formula & symmetry & case & method & remark & result & experiment \\
\hline
Os3UB2 & P6/mmm & Ir_Os center, 11.1% Ir doping & r2SCAN & - & density of states within about 0.4 eV of the Fermi energy 0.565 states/eV per atom; spin polarisation of the electronic states near the Fermi level 33.36 %; net spin magnetic moment per cell 3.709 μB; maximum local spin moment 1.796 μB & - \\
Cu3Au13 & Amm2 & neutral V_Cu center (next to 10 Au and 2 Cu), 32-atom cell, Cu-rich growth conditions & HSE06 & doubtful: it includes the strain energy of another functional's geometry & formation enthalpy 0.68 eV & - \\
MoV4Ta5 & Cm & - & r2SCAN & - & density of states within about 0.4 eV of the Fermi energy 1.330 states/eV per atom; formation energy referenced to the C2/m phases of V9Mo and Ta9Mo 22.26 meV atom⁻¹ & - \\
Ga3Y4Mg & P4/mmm & - & r2SCAN+D3(BJ) & - & density of states within about 0.4 eV of the Fermi energy 0.500 states/eV per atom & - \\
AlNi5 (10-10) & P-62m & 7.4 Å thick layer & EAM (force field) & - & E_surf 2.13 J/m2 & - \\
Pd13B2 & P-1 & Cd substituting for Pd (site 6 of 7), 1 in 26 & r2SCAN+SOC & - & density of states within about 0.4 eV of the Fermi energy 0.720 states/eV per atom & - \\
Zn4Zr3Se & I4/mcm & - & r2SCAN+SOC & - & density of states within about 0.4 eV of the Fermi energy 0.476 states/eV per atom & - \\
Al3Ir6Y2B & P-6m2 & - & PET-OMat-S (machine-learned potential) & doubtful: the cell and its end members may not have kept one structure & formation energy referenced to the P6/mmm phases of YIr3B2 and YIr3Al2 66.89 meV atom⁻¹ & - \\
Ba2Sr2Se3Te & Pmmm & - & MACE-MPA-0 (machine-learned potential) & - & Voigt–Reuss–Hill shear modulus 23.47 GPa; Hill Young's modulus E_H 58.56 GPa; maximum phonon frequency at Γ (simulation cell) 137.4 cm-1; formation energy referenced to the Pmmm phases of Ba4Se3Te and Sr4Se3Te 30.64 meV atom⁻¹; Poisson's ratio (Voigt–Reuss–Hill average) 0.247; longitudinal wave speed c_L in a polycrystal 3.876 km s⁻¹ & - \\
Cs4RuO4 & C2/m & (010) surface, 9.9 Å film & HSE06 & - & E_surf 0.38 J/m2 & - \\
SnPtMg (10-10) & P-62m & 10.7 Å thick layer & r2SCAN+D3(BJ) & - & calculated E_gap 0.00 eV & - \\
Zr2PtPdGa2 & P-6m2 & (11-20) surface, 8.9 Å film & HSE06 & - & work function Φ 4.54 eV & - \\
TiAu4 & I4/m & (100) surface, 6.5 Å film & HSE06 & - & calculated E_gap 0.00 eV & - \\
InZn4Ba2Ge3 & P-4m2 & Cd_In center, substituted fraction x = 1/4 & MACE-MPA-0 (machine-learned potential) & - & substitution energy E_sub 0.21 eV & - \\
Zr3FeCu & C2/m & - & MS-B86bl & - & density of states within about 0.2 eV of the Fermi energy 0.953 states/eV per atom & - \\
ZnHg2MgTe4 (11-20) & R3m & 4.5 Å thick layer & r2SCAN & - & E_surf 0.19 J/m2 & - \\
AlTa4Si & I422 & - & MACE-MPA-0 (machine-learned potential) & - & heat of formation -0.38 eV atom⁻¹ & - \\
Mg2La3Al7 & R-3m & In substituting for Al (7-fold site), 1 in 28 & r2SCAN+D3(BJ) & - & substitution energy E_sub -0.07 eV & - \\
Al3AgLa3Ge2 & P31m & neutral V_Al center, cell size N_atoms = 27 & r2SCAN+D3(BJ)-ATM+SOC & - & density of states within about 0.4 eV of the Fermi energy 0.446 states/eV per atom & - \\
V2O5 & P21/c & two-dimensional (2D) nanosheet, 1 ML & r2SCAN+D3(BJ) & - & calculated E_gap 2.78 eV & bulk V2O5 (Pmmn): band gap 2.2 eV \\
Al4PAsSb2 & P3m1 & In substituting for Al (next to 1 As and 3 Sb), 1 in 36 & PBEsol & - & substitution energy E_sub 0.48 eV & - \\
CoTa4Si (100) & I422 & 9.2 Å thick layer & HISS+SOC & doubtful: it includes the strain energy of another functional's geometry & E_surf 3.51 J/m2 & - \\
Sr2AgZn & P4/mmm & - & PBEsol & - & heat of formation -0.18 eV atom⁻¹ & - \\
Rh6Mg5Te & Cmmm & - & BEEF-vdW & - & density of states within about 0.4 eV of the Fermi energy 0.297 states/eV per atom & - \\
Pd2Ag6Ru & Immm & - & TM & - & density of states within about 0.4 eV of the Fermi energy 0.637 states/eV per atom; spin polarisation of the electronic states near the Fermi level -42.55 %; maximum local spin moment 1.577 μB & - \\
Al5CuRu4 & - & (110) surface slab, ~9 Å thick ({310} of the parent cubic lattice), outermost Ru replaced by Ni & BEEF-vdW & - & work function Φ 4.50 eV & - \\
Ag8Al & I4/mmm & (001) surface, 6.1 Å film & HISS & - & calculated E_gap 0.00 eV & - \\
Pb2CdS2Se & I4/mmm & Al substituting for Pb, 1 in 10 & HSE06 & - & density of states within about 0.4 eV of the Fermi energy 0.172 states/eV per atom & - \\
ScLuY2S6 & C2/m & - & HSE06 & - & onset of the high-absorption region (α ≥ 10/μm) 3.468 eV; R(589 nm) 22.57 %; RI at 589 nm 2.810; absorption index k at 589 nm 0.006; RI at 193 nm 2.433; absorption index k at 193 nm 1.799 & - \\
Rb2PoBr6 & Fm-3m & Te_Po center, substituted fraction x = 1/4 & PBEsol & - & calculated largest spacing between adjacent energy levels near the Fermi level 2.024 eV; calculated electronic gap between occupied and empty levels 2.024 eV & - \\
RuO2 & Pa-3 & Se substituting for Ru, 1 in 8 & r2SCAN & - & cell parameter a 4.883 Å; mean distance between the dopant and its 6 nearest neighbours 2.081 Å; change in average atomic volume 2.808 % & - \\
SnCaTeO6 & P312 & - & HISS & - & calculated E_gap 5.72 eV & - \\